When NaCl-type ScS is calculated with r²SCAN, the superconducting gap variation over the Fermi surface (r2SCAN) is 54 %, the coherence length ξ of the defect-free superconductor calculated with the r2SCAN functional is 62 nm, the r2SCAN London penetration depth λ<sub>L</sub> in the clean limit is 40 nm, the λ⟨ω²⟩ (r2SCAN) is 327 meV², the logarithmic average phonon frequency ω<sub>log</sub> in r2SCAN is 16.0 meV and the clean-limit depairing current density is 99.19 MA/cm².
When Zr<sub>4</sub>CN<sub>3</sub> in No. 166 is calculated with r²SCAN, the superconducting gap variation over the Fermi surface (r2SCAN) is 50 %, the coherence length ξ of the defect-free superconductor calculated with the r2SCAN functional is 92 nm, the r2SCAN London penetration depth λ<sub>L</sub> in the clean limit is 37 nm, the λ⟨ω²⟩ (r2SCAN) is 1116 meV² and the Allen–Dynes logarithmic average frequency is 31.6 meV.
When NaCl-type ZrAs is calculated with r²SCAN, the superconducting gap variation over the Fermi surface (r2SCAN) is 68 %, the coherence length ξ of the defect-free superconductor calculated with the r2SCAN functional is 72 nm, the r2SCAN London penetration depth λ<sub>L</sub> in the clean limit is 45 nm, the λ⟨ω²⟩ (r2SCAN) is 196 meV² and the logarithmic average phonon frequency ω<sub>log</sub> in r2SCAN is 12.5 meV.
When CaCuAs<sub>2</sub> in No. 62 is calculated with r²SCAN, the superconducting gap variation over the Fermi surface (r2SCAN) is 56 %, the coherence length ξ of the defect-free superconductor calculated with the r2SCAN functional is 252 nm, the r2SCAN London penetration depth λ<sub>L</sub> in the clean limit is 75 nm, the λ⟨ω²⟩ (r2SCAN) is 130 meV² and the logarithmic average phonon frequency ω<sub>log</sub> in r2SCAN is 12.5 meV.
When Sc<sub>5</sub>O<sub>6</sub> in No. 12 is calculated with r²SCAN, the superconducting gap variation over the Fermi surface (r2SCAN) is 36 %, the coherence length ξ of the defect-free superconductor calculated with the r2SCAN functional is 74 nm, the r2SCAN London penetration depth λ<sub>L</sub> in the clean limit is 54 nm, the λ⟨ω²⟩ (r2SCAN) is 917 meV² and the Allen–Dynes logarithmic average frequency is 35.3 meV.
We ran r²SCAN on Ta2Mo in I4/mmm and found that its superconducting gap variation over the Fermi surface (r2SCAN) is 79 %, its coherence length ξ of the defect-free superconductor calculated with the r2SCAN functional is 129 nm, its intrinsic London penetration depth is 38 nm, its λ⟨ω²⟩ (r2SCAN) is 196 meV² and its logarithmic average phonon frequency ω<sub>log</sub> in r2SCAN is 12.0 meV.
When Ta4N5 in I4/m is calculated with r²SCAN, the superconducting gap variation over the Fermi surface (r2SCAN) is 77 %, the coherence length ξ of the defect-free superconductor calculated with the r2SCAN functional is 35 nm, the r2SCAN London penetration depth λ<sub>L</sub> in the clean limit is 58 nm, the λ⟨ω²⟩ (r2SCAN) is 845 meV² and the logarithmic average phonon frequency ω<sub>log</sub> in r2SCAN is 9.6 meV.
When Ti<sub>6</sub>ON<sub>5</sub> in No. 12 is calculated with r²SCAN, the superconducting gap variation over the Fermi surface (r2SCAN) is 31 %, the coherence length ξ of the defect-free superconductor calculated with the r2SCAN functional is 16 nm, the intrinsic London penetration depth is 55 nm, the λ⟨ω²⟩ (r2SCAN) is 1475 meV² and the logarithmic average phonon frequency ω<sub>log</sub> in r2SCAN is 33.8 meV.
When Sc<sub>3</sub>Ti<sub>5</sub>N<sub>8</sub> in No. 166 is calculated with r²SCAN, the superconducting gap variation over the Fermi surface (r2SCAN) is 61 %, the coherence length ξ of the defect-free superconductor calculated with the r2SCAN functional is 134 nm, the r2SCAN London penetration depth λ<sub>L</sub> in the clean limit is 47 nm, the λ⟨ω²⟩ (r2SCAN) is 1037 meV² and the logarithmic average phonon frequency ω<sub>log</sub> in r2SCAN is 34.1 meV.
We ran r²SCAN on ScHf2N3 in P-3m1 and found that its superconducting gap variation over the Fermi surface (r2SCAN) is 55 %, its coherence length ξ of the defect-free superconductor calculated with the r2SCAN functional is 201 nm, its r2SCAN London penetration depth λ<sub>L</sub> in the clean limit is 35 nm, its λ⟨ω²⟩ (r2SCAN) is 1008 meV² and its logarithmic average phonon frequency ω<sub>log</sub> in r2SCAN is 29.8 meV.
We ran r²SCAN on V<sub>2</sub>BC in No. 63 and found that its superconducting gap variation over the Fermi surface (r2SCAN) is 144 %, its coherence length ξ of the defect-free superconductor calculated with the r2SCAN functional is 57 nm, its r2SCAN London penetration depth λ<sub>L</sub> in the clean limit is 59 nm, its λ⟨ω²⟩ (r2SCAN) is 1128 meV² and its logarithmic average phonon frequency ω<sub>log</sub> in r2SCAN is 32.3 meV.
When BaIn<sub>5</sub> in No. 191 is calculated with r²SCAN, the superconducting gap variation over the Fermi surface (r2SCAN) is 23 %, the coherence length ξ of the defect-free superconductor calculated with the r2SCAN functional is 96 nm, the r2SCAN London penetration depth λ<sub>L</sub> in the clean limit is 52 nm, the λ⟨ω²⟩ (r2SCAN) is 64 meV² and the logarithmic average phonon frequency ω<sub>log</sub> in r2SCAN is 5.9 meV.